{"compound": "SrAlO2F", "space_group": "P31c, no. 159", "method": "r²SCAN", "net spin moment [Bohr magnetons per atom]": 0.00}
{"compound": "Hf7S9", "space_group": "Cm", "method": "r2SCAN+rVV10", "net spin moment [Bohr magnetons per atom]": 0.00}
{"compound": "Ti6MnGe", "space_group": "P2_1/m, no. 11", "method": "r²SCAN", "net spin moment [Bohr magnetons per atom]": 0.00}
{"compound": "NaAlHfSe4", "space_group": "C2/m", "method": "r²SCAN", "net spin moment [Bohr magnetons per atom]": 0.00}